Simulation summary

compound  case  method  remark  EV-referenced ε(+4/+3) of bixbyite In2O3 [eV]
near-interface W_In after H addition in a stack of amorphous Al2O3 on (001)-oriented bixbyite In2O3  depth into In2O3 (bixbyite) from interface 1: 0.9 Å  HISS  one site in one model; the passivant doesn't stay bonded at the defect; its depth differs with its charge; the same calculation in HSE06 missed its lab check  2.71